Calculated properties

Within r²SCAN+U, a Ta2Ni2Mg2O9(0001) slab (P-3c1, trigonal) is found to have an adsorption energy of atomic hydrogen on a surface anion of 0.39 eV.

Within r²SCAN+U, the (110) surface of Y3VO6 (Cmc21) (on: anion) is found to have an adsorption energy of atomic hydrogen on a surface anion of 0.90 eV.

a zircon-type VGdO4(100) slab was studied in r²SCAN+U, where its adsorption energy of atomic hydrogen on a surface anion equals -0.01 eV.

a CrErO3(121) slab (Pnma, orthorhombic) was studied in r²SCAN, where its adsorption energy of atomic hydrogen on a surface anion equals -0.62 eV.

an YGd3O6(111) slab (Ia-3, cubic) (on: anion) was studied in r²SCAN, where its adsorption energy of atomic hydrogen on a surface anion equals 0.28 eV.

a Mg3Co3As4O16(100) slab (P2_1/c, monoclinic) was studied in r²SCAN+U, where its adsorption energy of atomic hydrogen on a surface anion equals 0.22 eV.

Within r²SCAN+U, the (111) surface of TiV2O4 (P-1) (on: anion) is found to have an adsorption energy of atomic hydrogen on a surface anion of 0.66 eV.

Within r²SCAN+U, a V3BaO8(001) slab (P2_1/m, monoclinic) (on: anion) is found to have an adsorption energy of atomic hydrogen on a surface anion of -0.59 eV.

Within r²SCAN, the (101) surface of Y2WO6 (P212121) is found to have an adsorption energy of atomic hydrogen on a surface anion of -0.03 eV.

A (121) slab of YAP (AlYO3) was studied in r²SCAN, where its adsorption energy of atomic hydrogen on a surface anion equals 0.90 eV.

Within r²SCAN+U, a perovskite FeYO3(121) slab is found to have an adsorption energy of atomic hydrogen on a surface anion of -1.28 eV.

The (100) surface of Cs2TiO(P2O7) (Pnma) was studied in r²SCAN, where its adsorption energy of atomic hydrogen on a surface anion equals 0.64 eV.

a fresnoite-type V3Tl2O8(100) slab was studied in r²SCAN+U, where its adsorption energy of atomic hydrogen on a surface anion equals -0.39 eV.

a Fe4K2O7(10-10) slab (P-31m, trigonal) was studied in r²SCAN+U, where its adsorption energy of atomic hydrogen on a surface anion equals -0.67 eV.

a Hf7Ca2O16(11-23) slab (R-3, rhombohedral) was studied in r²SCAN, where its adsorption energy of atomic hydrogen on a surface anion equals 1.10 eV.

Within r²SCAN+U with 1 eV on Mn, a V2MnK3O8(001) slab (C2/m, monoclinic) (on: anion, u: Mn 1) is found to have an adsorption energy of atomic hydrogen on a surface anion of -0.77 eV.